Calculated properties

| Compound | Symmetry | Case | Theory | Remark | Substitution energy [eV] |
|---|---|---|---|---|---|
| yttrium ruthenium oxide (Y3RuO7) | No. 20 | substitutional Lu impurity at the Y site (Lu_Y) (6-fold site), site fraction 1/12 | HSE06 | not the ground state; doubtful: it includes the strain energy of another functional's geometry | 0.3 |
| Al4P3As | No. 156 | substitutional Si impurity at the As site (Si_As), site fraction 1/4 | r²SCAN | - | 2.4 |